r2SCAN+rVV10 run on cubic Al4SbAs3 (#215) finished: cell volume per atom = 24.3 Å3/atom
r²SCAN run on WCoSn (F-43m) finished: largest local moment = 0.49 μB, saturation magnetization = 0.23 T, Fermi-level spin polarization magnitude = 98 %, E(lowest non-FM order) − E(FM) = 27 meV per magnetic atom